Formula & Space group & Case & Method & Remark & Result \\
\hline
c-BN & - & carbon incorporated on the nitrogen sublattice, charge 0, spin 1/2, about C3v symmetry, nucleus: B with 1 C at 1.56 Å and 3 N at 1.56 to 1.59 Å, 1.56 Å from the atom with the most spin, mean of 3 alike & PBEsol on HSE06 geometries & - & isotropic ¹¹B hyperfine coupling a -5.41 MHz; axial ¹¹B hyperfine coupling b (A∥ = a + 2b) 1.97 MHz; quadrupole coupling eQVzz/h of ¹¹B -1.46 MHz; net spin on the atom (in its Voronoi cell) 0.009 electrons \\
Si & - & substitutional boron atom adjacent to a cobalt interstitial defect, charge 0, spin 1, about C3v symmetry, nucleus: B with 4 Si at 2.09 to 2.15 Å and 1 Co at 2.17 Å, part of the defect, 2.17 Å from the atom with the most spin & r2SCAN on HSE06 geometries & in a test radical the isotropic part was over 25% off the all-electron value & isotropic ¹¹B hyperfine coupling a 7.13 MHz; axial ¹¹B hyperfine coupling b (A∥ = a + 2b) 0.06 MHz \\
4H-SiC & P63mc & boron incorporated on the carbon sublattice adjacent to interstitial carbon, 4H polytype, charge 0, spin 1/2, on the quasi-cubic site of C, about Cs symmetry, nucleus: B with 1 C at 1.39 Å and 2 Si at 1.87 to 1.90 Å, part of the defect, 1.39 Å from the atom with the most spin & DFT-HSE06 & this charge is never the stable one; in a test radical the isotropic part was over 25% off the all-electron value & isotropic ¹¹B hyperfine coupling a -20.6 MHz; axial ¹¹B hyperfine coupling b (A∥ = a + 2b) 7.39 MHz \\
β-Si3N4 & P63/m & B on Si's site next to B on Si's site, charge -1, spin 1/2, about Cs symmetry, nucleus: B with 4 N at 1.59 to 1.71 Å, part of the defect, 1.71 Å from the atom with the most spin & DFT-HSE06 & in a test radical the isotropic part was over 25% off the all-electron value & isotropic ¹¹B hyperfine coupling a -18.1 MHz; axial ¹¹B hyperfine coupling b (A∥ = a + 2b) 1.93 MHz \\
alpha-quartz SiO2 & P3221 & B on Si's site next to C on O's site, charge -1, spin 1, about C1 symmetry, nucleus: B with 3 O at 1.47 Å and 1 C at 1.59 Å, part of the defect, 1.59 Å from the atom with the most spin & r2SCAN on HSE06 geometries & in a test radical the isotropic part was over 25% off the all-electron value & isotropic ¹¹B hyperfine coupling a -24.0 MHz; axial ¹¹B hyperfine coupling b (A∥ = a + 2b) 1.92 MHz \\